Q: What does WC give for Sr2HfNbO6 [#123] (remark: doubtful: it includes the strain energy of another functional's geometry)?
A: The formation enthalpy is -3.1 eV/atom.